{"formula": "TlTaO3", "sg": "Fd-3m", "xc": "DFT-PBEsol", "volume [Å³ per atom]": 15.0}
{"formula": "Sn4Rb3CsI12", "sg": "Im-3, #204", "xc": "r2SCAN+rVV10", "enthalpy of formation [eV per atom]": -1.01}